Simulation summary

MoBr<sub>4</sub>* → MoBr<sub>3</sub>* + Br* on Mo(110) precovered with 14.3 Zn/nm², surface cell area 1.12 nm²; rev-vdW-DF2; Mo-Br bond length in the transition state (breaking bond) 3.74 angstrom; magnitude of the TS imaginary frequency with the slab atoms held fixed 34 cm-1; total net Bader charge of the adsorbed species in the TS geometry -1.17 e; zero-point vibrational energy correction to the forward reaction barrier -0.01 eV
dissociation of adsorbed MoO<sub>2</sub>Br<sub>2</sub> into adsorbed MoO<sub>2</sub>Br and Br on Cl-covered, Si-terminated tetragonal MoSi<sub>2</sub>(112) (8.1 Cl nm⁻²), surface cell area 1.24 nm²; rev-vdW-DF2 (remark: the layer has a lower arrangement that the search missed; the barrier may be far too high, as the path may not begin at the reactant's lowest pose; the saddle has no imaginary mode on a rigid slab; the surface itself rearranges; the layer rearranges into a higher form than its reference, and a lower one may exist; may include a further rebuilding of the surface); Mo-Br bond length in the transition state (breaking bond) 3.45 angstrom; total net Bader charge of the adsorbed species in the TS geometry -1.96 e; zero-point vibrational energy correction to the forward reaction barrier 0.00 eV